Simulation summary

* NaAg2BiBr4Cl2 (P1): TM (remark: doubtful: it includes the strain energy of another functional's geometry) mixing enthalpy with respect to R3 NaAg2BiBr6 and R3 NaAg2BiCl6 1.810 meV/atom